DFT results

| formula | space group | case | method | remark | result |
|---|---|---|---|---|---|
| vacuum-separated HfO₂ (011) slab containing 8 cation layers and constructed from the monoclinic structure (space group P21/c) | - | adsorbate density 3 NH₃/37 Å² on each face | r2SCAN+rVV10 | not checked against measurements; sensitive to the arrangement of H | spacing between cation layers 1 and 2 (counted from the face with the higher vacuum level) 1.479 Å; spacing between cation layers 2 and 3 (counted from the face with the higher vacuum level) 2.162 Å; spacing between cation layers 3 and 4 (counted from the face with the higher vacuum level) 1.519 Å; spacing between cation layers 4 and 5 (counted from the face with the higher vacuum level) 2.149 Å; spacing between cation layers 5 and 6 (counted from the face with the higher vacuum level) 1.523 Å; spacing between cation layers 6 and 7 (counted from the face with the higher vacuum level) 2.150 Å |
| clean Cu(111) | - | reaction [C2H4]H* + RuO4 → [C2H4]ORuO2(OH)* at a full inhibitor layer of iodoethane (bound by EtI → C2H5* + I*; 2.7 per nm²), cell footprint 1.48 nm² | rev-vdW-DF2//r2SCAN+rVV10 | not checked against measurements | reaction energy (from the separated reactants to the adsorbed products) -2.61 eV |
| clean (010)-oriented NiSi surface (Pnma convention, b shorter than a and c) | - | Cl atom (bonded to Mo, and to Ni of the surface) of intact adsorbed MoOCl4, 0.89 nm⁻² coverage | r2SCAN+rVV10 | the thin slab distorts; the surface is metastable, as it has a lower form; at best metastable, as a reacted form is lower | bond length Cl-Mo 2.40 Å; bond length Cl-Ni (to the surface) 2.23 Å; height above the adsorbate-free surface's top heavy atom 2.5 Å |
| layered hexagonal Al₀.₇₅Sc₀.₂₅N with Si donors on 18.8% of the cation sublattice and compensating metal-site vacancies on 6.25% of it, flat layers imposed | - | fully relaxed, single Al₂₄Sc₁₂Si₉N₄₈ SQS | LDA | not checked against measurements | lattice constant a 3.341 Å; lattice constant c 4.195 Å |
| Si dangling bond (back-bonded to two Ge and one O) near the HfO₂/SiO₂/Si₀.₇₅Ge₀.₂₅(001) interface with Si₀.₇₅Ge₀.₂₅ strained to Si | - | 0.4 Å into the Si0.75Ge0.25 from interface 4, the lower (001) face of Si0.75Ge0.25 against SiO2, total charge 0, reaction: Si-H + H′2 → Si-H′ + HH′ | RPBE + transition-state theory with a kT/h prefactor | one path at one site in one model; the same calculation in HSE06 missed its lab check | log10 of the zero-point-corrected reverse rate per second (at 125 °C) -16.1; log10 of the zero-point-corrected reverse rate per second (at 400 °C) -4.0 |
| tetragonal (P42/nmc) Hf₀.₅Zr₀.₅O₂ co-doped with 6.25 at.% Al and 6.25 at.% Ta (cation basis) | - | epitaxially strained to the (001) plane of the polar phase at +2% biaxial strain, in its own lowest-energy orientation, single Hf₁₄Zr₁₄Al₂Ta₂O₆₄ SQS | r2SCAN+rVV10 | the tetragonal cell is distorted, and is tetragonal only on average | effective coordination number of Ta 5.6; mean bond length of Ta 1.997 Å; effective coordination number of O 2.9; mean bond length of O 2.088 Å |
| L12 TaIr₃ | Pm3̄m | - | r2SCAN | not checked against measurements | squared Drude plasma energy 28.9 eV² |
| AlN(10-10), with one NH2 on each top Al and one H on each top N, after adsorbing 2.2 HF per nm² | - | simulation cell with a 0.93 nm² cross-section parallel to the surface | RPBE//r2SCAN+rVV10 | - | shift of the vacuum level from the unmodified surface (against the potential deep in the slab) 0.24 eV |